crystal, symmetry, system, method, "shortest Pt–F separation, defect charge +1 [angstrom]", "shortest Pt–F separation, defect charge 0 [angstrom]", "shortest Pt–Ca separation, defect charge -2 [angstrom]"
CaF2, #225, platinum interstitial (Pt_i), DFT-r2SCAN, 2.25, 2.00, 2.51